First-principles data

compound & space group & case & method & remark & result \\
\hline
zinc antimonate & P4$_{2}$/mnm & W substituting for Sb (W$_{Sb}$), growth conditions most conducive to defect formation & r2SCAN with HSE06 band edges & further charges may be stable & energy of formation for net charge +1 with the electron chemical potential at the VBM -2.11 eV; energy of formation for net charge 0 with the electron chemical potential at the VBM 0.50 eV \\
K$_{2}$(OH)Br & P2$_{1}$/m & Br antisite on the O site (Br$_{O}$), growth conditions most conducive to defect formation & r2SCAN with HSE06 band edges & - & energy of formation for net charge +1 with the electron chemical potential at the VBM 0.38 eV \\
Hf$_{3}$PtAu$_{2}$Zn$_{3}$ & P$\bar{6}$2m & - & r²SCAN & - & electric field gradient (EFG) V$_{zz}$ at gold nuclei 25.1 ×10²¹ V/m²; EFG asymmetry (Au) 0.00; magnitude of C$_{Q}$(Au) 332 MHz; highest ν$_{NQR}$(Au) 166 MHz \\
alpha-Mg$_{4}$B$_{2}$S$_{6}$O$_{25}$ & - & T = 600 K & r²SCAN & - & heat-capacity-weighted anharmonic phonon linewidth as a percentage of frequency 4.0 \\
MgB & Fmmm & - & r²SCAN & - & visible light transmittance of a 10 nm film 41 % \\
Cs$_{2}$RbCrCl$_{6}$ & Fm$\bar{3}$m & - & r2SCAN + SOC & - & Cr orbital moment for magnetization along [1 1 $\bar{1}$] -0.017 Bohr magnetons; Cr orbital moment for magnetization along [1 $\bar{1}$ 0] -0.017 Bohr magnetons \\
HfPd6Au2 & P42/mnm & - & r²SCAN & - & magnitude of C$_{Q}$(Au) 138 MHz; highest ν$_{NQR}$(Au) 69.0 MHz \\
BaSr$_{3}$Ca$_{3}$ & R$\bar{3}$ & - & r²SCAN & - & distance between nearest calcium atoms 4.07 Å; d$_{NN}$(Sr–Ca) 4.11 Å; d$_{NN}$(Ba–Ca) 4.13 Å \\
Y2CoPt3Al4 & P-4m2 & - & r²SCAN & - & electric field gradient (EFG) V$_{zz}$ at cobalt nuclei 0.82 ×10²¹ V/m²; magnitude of C$_{Q}$(Co) 8.38 MHz; highest ν$_{NQR}$(Co) 1.79 MHz \\
Ba$_{5}$P$_{2}$O$_{2}$ & Ima2 & - & HSE06 + SOC & - & Seebeck coefficient S (undoped, DOS scattering, 900 K) -1002 μV/K \\
FePd$_{8}$Au$_{2}$ & C2/m & - & r2SCAN + SOC & - & Fe orbital magnetic moment (spin quantization axis along b) 0.067 Bohr magnetons; Fe orbital moment for magnetization along [401] 0.062 Bohr magnetons; Au orbital moment for magnetization along [401] 0.016 Bohr magnetons \\
Mn$_{2}$RhIr & I4/mmm & 193Ir Mössbauer spectroscopy & r²SCAN & - & quadrupole splitting ΔE$_{Q}$ of Ir 1.35 mm/s; electric field gradient (EFG) V$_{zz}$ at iridium nuclei 8.75 ×10²¹ V/m²; EFG asymmetry (Ir) 0.00 \\